[r2SCAN+rVV10 with HSE06 band edges] Cmcm NiB(010) on F-43m BAs(100) (remark: this method failed a lab check: a barrier's change between two metals on one substrate): n-type SBH = 1.50 eV, p-type SBH = 0.258 eV
[r2SCAN+rVV10 with HSE06 band edges] VN (100) on a RbCaF₃ (100) substrate (remark: this method failed a lab check: a barrier's change between two metals on one substrate): n-type SBH = 2.60 eV, p-type SBH = 6.12 eV
[r2SCAN+rVV10 with HSE06 band edges] tetragonal MoO₂ (101) on a Sr₃V₂O₈ (0001) substrate (remark: this method failed a lab check: a barrier's change between two metals on one substrate): n-type SBH = 0.393 eV, p-type SBH = 4.84 eV
[r2SCAN+rVV10 with HSE06 band edges] Fm-3m HfC(100) on F-43m BN(100) (remark: this method failed a lab check: a barrier's change between two metals on one substrate): n-type SBH = 4.16 eV, p-type SBH = 1.63 eV
[r2SCAN+rVV10 with HSE06 band edges] P63/mmc Co(0001) on C2221 BaNb2O6(001) (remark: this method failed a lab check: a barrier's change between two metals on one substrate): n-type SBH = 1.10 eV, p-type SBH = 3.24 eV
[r2SCAN+rVV10 with HSE06 band edges] TiTe₂ (0001) on an AgInO₂ (011̄2) substrate (remark: this method failed a lab check: a barrier's change between two metals on one substrate): n-type SBH = 0.625 eV, p-type SBH = 0.992 eV
[r2SCAN with HSE06 band edges] Pd on CdSe(0001) (remark: this method failed a lab check: a barrier's change between two contacts on one III–V crystal; this method failed a lab check: a barrier's change between two nitrides or other such compounds on Si or Ge): n-type SBH = 0.0821 eV, p-type SBH = 1.33 eV [measured: Pd on CdSe: Schottky barrier for electrons 0.42 eV (n-type)]
[r2SCAN+rVV10 with HSE06 band edges] Au (100) on an InGaP₂ (100) [zincblende (110)] substrate, fit 3 (remark: this method failed a lab check: a barrier's change between two metals on one substrate): n-type SBH = 1.03 eV, p-type SBH = 0.750 eV
[r2SCAN+rVV10 with HSE06 band edges] Co (0001)/monoclinic tungsten trioxide-type WO₃ (010) interface: n-type SBH = -0.0131 eV
[r2SCAN+rVV10 with HSE06 band edges] Au (111)/HfO₂ (001) (baddeleyite type) interface: n-type SBH = 2.20 eV [measured: Au on HfO2: Schottky barrier for electrons 3.7 eV (film, internal photoemission)]
[r2SCAN+rVV10 with HSE06 band edges] Mo₂N (001) on a ZnSe (110) substrate (remark: this method failed a lab check: a barrier's change between two metals on one substrate): n-type SBH = 0.784 eV, p-type SBH = 1.56 eV
[r2SCAN+rVV10 with HSE06 band edges] Ta (100) on a triclinic HfZrO₄ (001) [baddeleyite (001)] substrate (remark: this method failed a lab check: a barrier's change between two metals on one substrate): n-type SBH = 1.17 eV, p-type SBH = 4.20 eV
[r2SCAN with HSE06 band edges] PtGe on InGaAs2(110) (remark: this method failed a lab check: a barrier's change between two contacts on one III–V crystal; this method failed a lab check: a barrier's change between two nitrides or other such compounds on Si or Ge): n-type SBH = 0.0106 eV, p-type SBH = 0.508 eV
[r2SCAN+rVV10 with HSE06 band edges] Au (100) on a Ca₄Sb₂O (001) substrate (remark: this method failed a lab check: a barrier's change between two metals on one substrate): n-type SBH = 0.458 eV, p-type SBH = 0.907 eV
[r2SCAN with HSE06 band edges] Pd₂Si in contact with InAlP₂ (110) (remark: this method failed a lab check: a barrier's change between two contacts on one III–V crystal; this method failed a lab check: a barrier's change between two nitrides or other such compounds on Si or Ge): n-type SBH = 1.26 eV, p-type SBH = 0.974 eV
[r2SCAN+rVV10 with HSE06 band edges] RuAl (110)/Zr-terminated orthorhombic perovskite-type SrZrO₃ (101) interface: n-type SBH = 2.30 eV
[r2SCAN+rVV10 with HSE06 band edges] NbAu₂ (101̄0) on a cubic ZrO₂ (111) substrate (remark: this method failed a lab check: a barrier's change between two metals on one substrate): n-type SBH = 0.685 eV, p-type SBH = 4.31 eV
[r2SCAN+rVV10 with HSE06 band edges] Mg (0001) on a CuScO₂ (101̄0) substrate (remark: this method failed a lab check: a barrier's change between two metals on one substrate): n-type SBH = 0.904 eV, p-type SBH = 2.75 eV
[r2SCAN+rVV10 with HSE06 band edges] AuSn₄ (010) on a RuSi (100) substrate (remark: this method failed a lab check: a barrier's change between two metals on one substrate): n-type SBH = 0.417 eV, p-type SBH = 0.279 eV
[r2SCAN+rVV10 with HSE06 band edges] P4/mmm CoPt(001) on Pnma Ba3GeO(010) (remark: this method failed a lab check: a barrier's change between two metals on one substrate): n-type SBH = 0.584 eV, p-type SBH = -0.00331 eV
[r2SCAN+rVV10 with HSE06 band edges] V (110) on a MgSc₂S₄ (100) substrate, fit 2 (remark: this method failed a lab check: a barrier's change between two metals on one substrate): n-type SBH = 0.179 eV, p-type SBH = 2.43 eV
[r2SCAN+rVV10 with HSE06 band edges] Pb (111) on a SnF₃ (111) substrate (remark: this method failed a lab check: a barrier's change between two metals on one substrate): n-type SBH = 1.04 eV, p-type SBH = 2.93 eV
[r2SCAN+rVV10 with HSE06 band edges] ScAl₃ (111) on a Ca₂SiO₄ (010) substrate, fit 2 (remark: this method failed a lab check: a barrier's change between two metals on one substrate): n-type SBH = 1.91 eV, p-type SBH = 4.02 eV
[r2SCAN+rVV10 with HSE06 band edges] Ni (111)/HfO₂ (110) (polar orthorhombic hafnia type) interface: n-type SBH = 2.86 eV [measured: Ni on HfO2: Schottky barrier for electrons 3.4 eV (ALD film on (100) Si, internal photoemission)]
[r2SCAN+rVV10 with HSE06 band edges] Im-3m Ta(110) on R-3c IrF3(11-20), fit 3 (remark: this method failed a lab check: a barrier's change between two metals on one substrate): n-type SBH = 2.37 eV, p-type SBH = 0.857 eV
[r2SCAN+rVV10 with HSE06 band edges] P6/mmm NbAu2(10-10) on P4/ncc Sr3SiO5(110), fit 2 (remark: this method failed a lab check: a barrier's change between two metals on one substrate): n-type SBH = 2.36 eV, p-type SBH = 3.26 eV
[r2SCAN+rVV10 with HSE06 band edges] Im-3m Ta(100) on P63mc CuI(11-20), fit 2 (remark: this method failed a lab check: a barrier's change between two metals on one substrate): n-type SBH = 1.31 eV, p-type SBH = 1.28 eV
[r2SCAN+rVV10 with HSE06 band edges] Ru(0001) on B2O3(01−11) (trigonal boria structure): n-type SBH = 3.47 eV
[r2SCAN+rVV10 with HSE06 band edges] V₈N (110) on a KMgH₃ (110) substrate (remark: this method failed a lab check: a barrier's change between two metals on one substrate): n-type SBH = 0.591 eV, p-type SBH = 3.02 eV
[r2SCAN+rVV10 with HSE06 band edges] LiPd (101̄1) on a cubic LaAlO₃ (110) substrate (remark: this method failed a lab check: a barrier's change between two metals on one substrate): n-type SBH = 0.903 eV, p-type SBH = 3.97 eV
[r2SCAN+rVV10 with HSE06 band edges] NdCd (110) on an InGaN₂ (100) [wurtzite (11-20)] substrate (remark: this method failed a lab check: a barrier's change between two metals on one substrate; 4f levels left out): n-type SBH = 0.358 eV, p-type SBH = 1.24 eV
[r2SCAN+rVV10 with HSE06 band edges] TiSi₂ (001) (Cmcm) on a BaAl₂Te₄ (100) substrate (remark: this method failed a lab check: a barrier's change between two metals on one substrate): n-type SBH = 0.407 eV, p-type SBH = 1.60 eV